First-principles data

delafossite CrCuO2 by PBEsol with ACBN0's U's => calculated band gap by ACBN0 2.03 eV [lab value: band gap 3.2 eV]